First-principles data

Formula, Symmetry, Case, Method, Remark, Result
surface reaction CH3NCCH2* → CH2CNCH2* + H* on the Si-terminated IrSi(011) surface (axes b < a < c), -, -, optB88-vdW//rev-vdW-DF2, the same calculation in rev-vdW-DF2 missed its lab check, energy barrier for the surface reaction from the adsorbed initial state 1.38 eV; energy of the activated complex relative to the reactant in the gas phase -1.12 eV
clean Ru(0001) surface, -, "reaction HfI4 → HfI4* (between the inhibitors) at a full inhibitor layer of ethanol (bound by EtOH → C2H5O* + ½ H2; 5.7 per nm²), less one molecule per cell,, 1.57 nm² supercell", r2SCAN+rVV10, "not checked against measurements; the inhibitors move aside, over an unknown barrier; the top may be a constrained point on the way into the layer", transition-state energy referenced to the reactants at infinite separation -0.52 eV
interstitial hydrogen in amorphous InGaZnO4 quenched at 270 K/ps, -, "average over samples, Fermi energy at the conduction band bottom, with respect to ½H2", DD-PBE0, "a learned potential made the glass; the activation energy is too high, to judge by measurements", ΔEf(min) + ΔEm(long-range) for charge state +1 0.66 eV
gas-phase dissociative electron attachment e⁻ + LaCl3(NCMe) → LaCl3⁻ + MeCN, -, NCMe: acetonitrile, B2GP-PLYP-D3(BJ)//ωB97X-D3(BJ), not checked against measurements, reaction threshold energy from thermochemistry at 0 K -0.24 eV
amorphous HfO2 surface bearing 6.7 OH groups per nm², -, "reaction [C4H10N]* + HfCl4 → Cl* + [C4H10N]HfCl3 at a full inhibitor layer of butylamine (bound by BuNH2 + OH* → C4H10N* + H2O; 4.2 per nm²), less one molecule per cell,, 1.19 nm² supercell", optB88-vdW//r2SCAN+rVV10, not checked against measurements; in the adsorbed product the ligand only bridges to the surface; one patch of a glass that a learned potential made, "reaction energy to the adsorbed products, relative to the separated reactants -1.46 eV"
Cl atom loss from gas-phase SbClBr2⁻ to give SbBr2⁻, -, -, ωB97M-V//ωB97X-D3(BJ), not checked against measurements; a ground state's spin is unsure, dissociation energy (T = 0 K) 3.33 eV
aqueous-phase Ge–H bond breaking by the OH⁻ ion in GeH(GeH3)2-H (a molecular model of germanium), -, "reactants plus 4 explicit H2O, etchant conc. 1 M, direct non-adduct route", ωB97M-V/SMD//B3LYP-D4, "this method missed its lab check; no saddle was found, so a constrained structure stands in for it", "TS1 Gibbs energy minus the sum of the isolated reactant Gibbs energies (Ge-O formation, Ge-H scission, T = 25 °C) 118.2 kJ/mol"
amorphous In-Ga-Zn oxide (In:Ga:Zn = 3:1:2), -, "Zn atom (bonded to 4 O; 2.60 Å from the defect) at an O vacancy holding one H (charge +1; as H on metal; the missing O was bonded to 2 In and 2 Zn; nearest metals Zn at 1.8 Å, In at 2.1 Å, In at 2.5 Å, Zn at 2.6 Å and In at 3.1 Å)", LAK on r2SCAN geometries, such values missed their lab check; a learned potential made the glass, ⁶⁷Zn quadrupole coupling constant (C_Q) 22.0 MHz
technetium–tellurium neutral-atom pair in isolation, -, "lowest electronic state found, classical scattering, repulsive part of the potential, vs. center-of-mass energy", scalar-relativistic ωB97M-V, not checked against measurements, σMT(E = 100 eV) 5.48 Å²; σMT(E = 300 eV) 3.49 Å²; σMT(E = 1000 eV) 1.93 Å²; σMT(E = 3000 eV) 1.05 Å²
"slab model of the orthorhombic Pca21 ZrO2 (100) surface (free-standing, 6 cation layers)", -, "polar axis: c, supercell: 1×2 (51 Å²), surfaces: bare, defects per supercell: 2 Y_Zr + 1 V_O, dopant position: outermost cation layer", r2SCAN+rVV10, not checked against measurements; the doped film is only metastable, "ΔE_sol (host + bixbyite Y2O3 → doped host + monoclinic ZrO2) 0.235 eV per Y; Δ(E_vac,near − E_vac,far) on doping (faces near to and far from the dopants) -0.93 eV"
the gas-phase dissociative ionization e⁻ + PtF4 → PtF3⁺ + F + 2 e⁻, -, -, PBE0-D3(BJ)//ωB97X-D3(BJ), not checked against measurements; a ground state's spin is unsure, reaction threshold energy from thermochemistry at 0 K 14.57 eV
helium–niobium neutral-atom pair in isolation, -, "unrestricted formalism, lowest electronic state obtained", scalar-relativistic r2SCAN, -, expectation value of S² at a separation of 2.2 Å 8.75
gaseous cyclo[CH(CH3)CH2CH2CH2CH2], -, -, PBE0-D3(BJ), -, d_min(C-H) 1.090 Å; longest carbon-hydrogen bond length 1.10 Å; d_min(C-C) 1.510 Å; d_max(C-C) 1.55 Å
Cl_W at the (114)[1-10] symmetric tilt grain boundary in C11b WSi2, -, "substituting for W on the boundary plane, one solute atom per 0.82 nm²", r²SCAN, not checked against measurements; the solute relaxes over 1 Å off that site, "solute binding energy relative to a substitutional site in bulk WSi2, negative if bound -2.35 eV"
V_O near the m-ZrO2(001)/a-SiO2 interface, -, "d = 5.9 Å from interface 1 into the monoclinic ZrO2 layer, site with 3 Zr nearest neighbours", TASK, one site in one model; one charge is only metastable; the same calculation in HSE06 missed its lab check, defect level (-1/-2) measured from the valence band edge of monoclinic ZrO2 4.92 eV
surface reaction CH2CH(CH2)O(ads) + O(ads) → CH2CH(CH)O(ads) + OH(ads) on Ir(111), -, -, optB88-vdW//rev-vdW-DF2, not checked against measurements, ΔrE for separately adsorbed species 0.77 eV
fcc Rh(111) / Ir2Si-terminated MnP-type IrSi(101) junction, -, "stacking listed from the bottom, 12:3 coincidence supercell, up to 2.4% strain, close-packed rows aligned", r²SCAN, this method missed its lab check; an idealized interface; it has moments that may be an artifact; a lower structure may exist, work of adhesion of IrSi on Rh 3.67 J/m²
intermediate in the aqueous cleavage of the Si-Ge bond of Si(OSiH3)2(GeH3)-GeH3 (a cluster model of SiGe under its native oxide) by water, -, "3 further explicit waters, in pure water, direct path with no adduct; at this point: with the bond broken and a new group on the center", B3LYP-D4/C-PCM, -, distance between the central Si and the leaving Ge 4.414 Å
amorphous AlOF, -, "ligand transfer F* + BCl3 → Cl* + BFCl2, which hands Cl to a top Al atom (originally bonded to 4 F and 2 O), 1.39 nm² surface cell", HSE06-D3(BJ)//r2SCAN+rVV10, not checked against measurements; one site of one small amorphous model; the starting site has a lower form, "ΔE_ads before reaction (negative if bound) -0.62 eV; ΔE (separated reactants → separated products) -0.35 eV; ΔE from separated reactants to adsorbed products, prior to desorption -0.95 eV; desorption energy of the volatile product 0.60 eV"
4-atom Ru cluster on clean beta-phase Si3N4(0001), -, no reaction with the surface, GGA-PBEsol, "the same calculation in r2SCAN+rVV10 missed its lab check; the surface is metastable, as it has a lower form", energy of the heaped or upright form less the flat-lying form 0.71 eV
B4Nb3, No. 71, "relaxed using the r2SCAN functional, a the shortest axis and c the longest", LAK, -, vF (Fermi-surface average) 7.32 ×10⁵ m/s
gas-phase oxidative addition Ru(Me-amd)2(CO) + HCl → RuH(Me-amd)2Cl(CO), -, "Me-amd: N,N'-dimethylacetamidinate", ωB97X-D3(BJ), -, "Hirshfeld charge of Ru in the first reactant 0.47 e; Cl–H interatomic distance for the bond undergoing reaction in the second reactant 1.28 Å; Cl–H Mayer bond order in the second reactant (reacting bond) 0.99; q(Cl) (Hirshfeld, second reactant) -0.13 e"
Si4O5N2 on Si(001), -, "Si dangling bond (backed by three Si, a model of the Pb1 centre) near the interface, 1.0 Å into the Si from interface 2, total charge 0, reaction: Si• + H2O → Si-OH + H", r2SCAN+rVV10 + transition-state theory with a kT/h prefactor, "one path at one site in one model; the bonds that change differ from those named; the released atom ends up bonded, not free; not checked against measurements", log10 of the ZPE-corrected reverse rate constant in s⁻¹ at 125 °C 7.7; log10 of the ZPE-corrected reverse rate constant in s⁻¹ at 400 °C 10.1
"Ge(100)-(2×1), with one Br on each dimer atom", -, "etch step (*Ge)2GeBr2 + HF(g) → (*Ge)GeBr2F + *GeH (HF breaking the Ge-Ge back bond; once the site has reacted with 1 Br2), 1.28 nm² cell", r2SCAN+rVV10, "a ligand bridges two atoms, which the equation doesn't show; includes the strain of a crowded layer; other bonds change too", zero-point energy correction to the reaction energy relative to the separated reactants -0.03 eV
dissociation of adsorbed Mo(CH2CHCCH2) into Mo* and CH2CHCCH2* on Mo(110), -, -, rev-vdW-DF2, this method puts whole depositions too far uphill; a bond is so stretched that an adsorbate may be little more than its pieces, ΔrE for separately adsorbed species -0.35 eV
cubic In2O3, -, "nitrogen–silicon defect pair (N_O–Si_In), charge state 0, C1 symmetry", PBEsol at r2SCAN's lattice, the structure may be metastable in r2SCAN, length of the defect's N-Si bond 1.740 Å; average distance between the defect Si atom and 3 neighboring O atoms 1.730 Å
amorphous SiO2 surface bearing 4.1 OH groups per nm², -, "reaction Mo(CO)6 → Mo(CO)5* + CO at a full inhibitor layer of butylphosphonic acid (bound by BuPO3H2 + OH* → PC4H10O3* + H2O; 3.4 per nm²), A = 1.45 nm², P = 10 Pa", transition-state theory on r2SCAN+rVV10, "not checked against measurements; from a constrained structure, not a true saddle; one patch of a glass that a learned potential made; the slab has a lower form; with estimated vibrations", "base-10 logarithm of the Arrhenius A factor for reaction from the adsorbed precursor state in s⁻¹ at 250 °C 12.1; log k (base 10, k in s⁻¹) for the surface reaction from the adsorbed state at 250 °C -10.6"
"amorphous MoO3, OH coverage 4.1 nm⁻² (native MoOx model)", -, "reaction O-[C6H11]* + MoO2Cl2 → O-MoO2Cl* + [C6H11]Cl at a full inhibitor layer of 3-hexyne (bound by hexyne + H* → C6H11*; 2.7 per nm²), less one molecule per cell,, A = 1.46 nm², P = 10 Pa", transition-state theory on HSE06-D3(BJ)//r2SCAN+rVV10, not checked against measurements; an unconfirmed saddle; one patch of a glass that a learned potential made; with estimated vibrations, "log k (base 10, k in s⁻¹) for the surface reaction from the adsorbed state at 400 °C -3.9"
hydrogenated amorphous silicon carbonitride (SiCN:H) with 39% H (modelled as Si36N22C28H54), -, "reaction Si-N + HCl → Si-Cl + H-N of one molecule with one Si-N bond, at one 1.79 Å bond picked for a low product and as typical, with the attacked Si bonded to 4 N, and the leaving N to 3 Si at angles of 112° and 127° to the bond", r2SCAN+rVV10, not checked against measurements; the glass is a bond-switching model, initial-state energy (molecule next to the bond) referenced to the free gas and the bare glass -0.37 eV
Sc-doped monoclinic Hf0.25Zr0.75O2 (P21/c) with Sc on 6.25% of cation sites and charge-compensating vacancies on 1.56% of O sites, -, "fully relaxed, single Zr23Hf7Sc2O63 SQS", r2SCAN+rVV10, not checked against measurements, calculated electronic band gap (counting any defect levels) 3.94 eV
α-Al2O3, -, "substitutional carbon impurity at the oxygen site (C_O), charge 0, spin 1, about C2 symmetry, nucleus: C with 4 Al at 1.94 to 2.09 Å, part of the defect and with the most spin", r2SCAN on HSE06 geometries, -, atomic spin population (Voronoi partitioning) 1.428 electrons
gas-phase reaction SnF4 + H2O → SnF3(OH) + HF, -, -, transition-state theory on PBE0-D3(BJ), not checked against measurements; the saddle lies below the separated products; the reactants first form a complex; the barrier from the reactants' complex may be much higher, common logarithm of the pseudo-unimolecular rate constant in s⁻¹ at 200 °C with the co-reactant at 100 Pa 3.7; common logarithm of the pseudo-unimolecular rate constant in s⁻¹ at 300 °C with the co-reactant at 100 Pa 3.6; common logarithm of the pseudo-unimolecular rate constant in s⁻¹ at 400 °C with the co-reactant at 100 Pa 3.6